When SrZrO₃ (R3̄c) is calculated with DFT (r2SCAN), the exothermicity of the reaction with ice is 0.09 eV per molecule.
We ran DFT (r2SCAN) on UMnB₄ (Cmmm) (remark: the crystal is unstable) and found that its exothermicity of the reaction with ice is 2.66 eV per molecule.
We ran DFT (r2SCAN) on CuUN₂ (R3̄m) (remark: the crystal is unstable) and found that its exothermicity of the reaction with ice is 1.51 eV per molecule.
We ran DFT (r2SCAN) on U₂RuC₂ (I4/mmm) and found that its exothermicity of the reaction with ice is 2.88 eV per molecule.
When U₃Sb₂As₃ (P2₁/m) is calculated with r²SCAN+rVV10 (remark: the crystal is unstable), the exothermicity of the reaction with ice is 2.21 eV per molecule.
When U₃AsN₄ (P4/mmm) is calculated with DFT (r2SCAN), the exothermicity of the reaction with ice is 1.17 eV per molecule.
When URuSb (P6̄2m) is calculated with DFT (r2SCAN) (remark: the crystal is unstable), the exothermicity of the reaction with ice is 3.50 eV per molecule.
When UNTe (P4/nmm) is calculated with DFT (r2SCAN), the exothermicity of the reaction with ice is 1.03 eV per molecule.
When U₄As₃N₄ (Amm2) is calculated with DFT (r2SCAN), the exothermicity of the reaction with ice is 1.06 eV per molecule.